r²SCAN gives CrMnTe2 (space group P-3m1) (remark: doubtful: it relaxed to a cell whose proportions differ from the given one's by over 8%) a volume per atom of 24.5 Å3/atom.